Computed values

| Compound | Symmetry | System | Functional | Remark | Result | lab value |
|---|---|---|---|---|---|---|
| monoclinic WTi₃Mo₂C₆ (tungsten titanium molybdenum carbide) | C2/m | neutral Ti vacancy (VTi) (site 2 of 2), 36-atom cell, μi = μi(pure element) | PET-MAD-S 1.6 (machine-learned potential) | - | formation energy 4.84 eV | - |
| CN | - | thin (010)-oriented layer, around 11 Å in thickness | N12 | - | work function 3.61 eV | - |
| intermetallic TaPd₂ | - | thin (001)-oriented layer, t ≈ 12 Å, outermost Pd atoms replaced with Pt | HSE06 | - | theoretical band gap 0.00 eV | - |
| YAu2Si2 | I4/mmm | Sn substituting for Si, 1 in 10 | r2SCAN | - | substitution energy 0.60 eV | - |
| tetragonal intermetallic Co₂Al₃ | I4/mmm | Cu replacing Co (CuCo), site fraction 1/10 | r2SCAN | - | density of states within about 0.4 eV of the Fermi level 0.238 states/eV per atom; spin polarisation near the Fermi level 13.95 %; net spin moment of the cell 6.969 μB; largest spin moment on one atom 1.004 μB | - |
| FeNi6Ge | P4/mmm | Co substituting for Fe, 1 in 4 | r2SCAN | - | lattice constant a 3.529 Å; lattice constant c 7.037 Å; mean distance from the doped site to its 12 nearest neighbours 2.472 Å; change in volume per atom -0.216 % | - |
| γ-Nb₅Si₃ | - | Ga replacing Si (GaSi), site fraction 1/12 | HSE06 | - | substitution energy 0.71 eV | - |
| orthorhombic TaNbMnB₄ (tantalum niobium manganese boride) | Imm2 | (010) face, 4.8 Å thick | r2SCAN | - | magnetic moment 0.44 μB per atom | - |
| rhombohedral intermetallic Hf₂MnCo₃ | R3̄m | - | r2SCAN | - | magnetic moment 0.91 μB per atom | - |
| corundum-type Ti2O3 | R-3c | Cr substituting for Ti, 25% Cr | r2SCAN | doubtful | largest spin moment on one atom 2.402 μB | - |
| tetragonal intermetallic Mg₂YAu₂(100) | I4/mmm | 4.0 Å thick | r2SCAN+SOC | - | work function 3.71 eV | - |
| BaSrGe2 | Pmc21 | - | HSE06 | - | theoretical band gap 0.00 eV | - |
| cubic Pd₂Ni₆N (palladium nickel nitride) | Fm3̄m | - | r2SCAN | - | formation energy 0.06 eV per atom | - |
| VMoC | P3m1 | (11-20) surface, 5.9 Å film | HSEsol | - | theoretical band gap 0.00 eV | bulk VMoC (hexagonal): band gap 0 eV (a metal, no gap) |
| Y3Zn2Ga | P4/mmm | (110) surface, 7.5 Å film | WC | - | density of states within about 0.2 eV of the Fermi level 0.828 states/eV per atom | - |
| orthorhombic Mg₂NiOS₃ | Amm2 | - | r2SCAN | - | density 3.260 g/cm³; mean distance to the nearest neighbour 2.120 Å; lattice constant a 3.423 Å; lattice constant b 8.825 Å; lattice constant c 7.402 Å; mean distance from O to its 4 nearest neighbours 2.041 Å | - |
| monoclinic S₈Se₂Sn₄Ti | C2/m | free-standing 2D crystal, thickness of 2 layers | rev-vdW-DF2 | - | electron affinity 6.07 eV | - |
| monoclinic intermetallic CoPd₂(100) | C2/m | 19.4 Å thick | HSE06 | doubtful: it includes the strain energy of another functional's geometry | surface energy 1.47 J/m² | - |
| hexagonal intermetallic La₃IrPd₂Sn₃(101̄0) | P6̄2m | 6.5 Å thick | BEEF-vdW | - | density of states within about 0.2 eV of the Fermi level 0.670 states/eV per atom | - |
| monoclinic ScO₂ (scandium oxide) | C2/m | (010) face, 10.1 Å thick | r2SCAN+D3(BJ) | - | ionization energy 4.88 eV | - |
| rhombohedral intermetallic Ni₂CuAl₄ | R3̄m | - | MACE-MPA-0 (machine-learned potential) | - | bulk modulus 134 GPa | - |
| orthorhombic intermetallic Mg₄La₂AuAg | Amm2 | Sn replacing Mg (SnMg) (next to 2 Ag, 1 Au, 5 La and 4 Mg), site fraction 1/16 | HSE06 | - | density of states within about 0.4 eV of the Fermi level 0.516 states/eV per atom | - |
| Ca3Al2Ge4 | C2/m | (010) surface, 6.1 Å film | PET-OMat-S (machine-learned potential) | - | surface energy 0.81 J/m² | - |
| tetragonal BaBiFS₂(100) | P4/nmm | 10.5 Å thick | vdW-DF3-opt1 | doubtful: it includes the strain energy of another functional's geometry | surface energy 0.67 J/m² | - |
| Mg2HgZnSe4 | I-42m | - | HSEsol | - | theoretical band gap 2.07 eV | - |
| monoclinic InGa₃Al₂N₆ (indium gallium aluminum nitride) | C2 | - | PBEsol | - | longitudinal speed of sound in a polycrystal 7.537 km/s; transverse speed of sound in a polycrystal 4.215 km/s; elastic Debye temperature 616.1 K | - |
| monoclinic ordered Cs₀.₅Rb₀.₅BiS₂(100) | C2 | 11.8 Å thick | PBEsol | - | surface energy 0.21 J/m² | - |
| pseudobrookite-type FeO₅Ti₂(001) | - | 15.0 Å thick | HSE06 | - | ionization energy 4.97 eV | - |
| monoclinic Cd₂SSe₂Zn | Pm | neutral Zn vacancy (VZn) (next to 2 S and 2 Se), 48-atom cell, μi = μi(pure element) | PBEsol | - | formation energy 3.21 eV | - |
| monoclinic PdPtSe₃Te(010) | Pc | 6.0 Å thick | r2SCAN | - | work function 4.65 eV | - |
| rhombohedral Mn₅O₈ (manganese oxide) | R3̄m | neutral Mn vacancy (VMn) (site 2 of 3), supercell of 26 atoms | r2SCAN | - | density of states within about 0.4 eV of the Fermi level 0.284 states/eV per atom; spin polarisation near the Fermi level 29.83 %; net spin moment of the cell 30.32 μB; largest spin moment on one atom 4.070 μB | - |
| Sc3Ag4Ge2 | P31m | neutral Ge vacancy, 27-atom cell | HSE06 | - | density of states within about 0.4 eV of the Fermi level 0.389 states/eV per atom | - |